First-principles data

Task: estimate the HSE06 hybrid DFT result for a pair made of In substituting for Sn and Nb substituting for Sn in tetragonal rutile SnO₂ (charge +1, spin 1/2, about Cs symmetry, nucleus: Nb with 6 O at 1.90 to 2.05 Å, part of the defect, 5.02 Å from the atom with the most spin) (remark: transition-metal guests' couplings missed their lab check).
Answer: isotropic ⁹³Nb hyperfine coupling a -0.12 MHz and axial ⁹³Nb hyperfine coupling b (A∥ = a + 2b) 0.14 MHz